Compound; Symmetry; Case; Method; Mean electron mass [electron masses]
Cd₂Zn₃S₃Se₂; R3m; -; GGA-PBEsol; 0.11
Au3NbSeS3; R3m; -; PW91; 0.23
InGaSe2; P63mc; sheet, 4 layers; optB88-vdW; 0.14
AlIn₂Ga₂P₅; I-4m2; -; LDA; 0.11
YScAl2N4; Pmmm; -; LDA; 0.20
Mo2S3Te; Cm; sheet, 2 layers; r²SCAN+D3(BJ); 0.53
InAlO3; R32; -; r²SCAN; 0.29
ordered Hf₀.₅Zr₀.₅O₂; P2₁; -; GGA-PBEsol; 1.32